DFT results

- Ti₃TaC₂Si₂ in Pmm2, orthorhombic: optB86b-vdW computed bandgap energy 0.0 eV